We ran PET-MAD-S 1.6 (machine-learned potential) on Cu2AlBSe4 (I-4) and found that its bulk modulus is 75 GPa.
We ran HSE on Mg1 Pb1 Se3 Sn1 (#44) and found that its mean atomic volume is 26 A^3/atom.
When Ag2 Si4 Ti1 Zr1 (#99) is calculated with r2SCAN+SOC, the mean atomic volume is 16 A^3/atom.
When Au3Cu5 (Cmmm) (at 9 GPa) is calculated with PET-MAD-S 1.6 (machine-learned potential), the mean atomic volume is 13 A^3/atom.